First-principles data

Formula & Space group & System & Method & Electron affinity (EA) [eV] \\
\hline
Al2AsBi & R3m & (11-20) surface, 8.6 Å film & PBE & 3.94 \\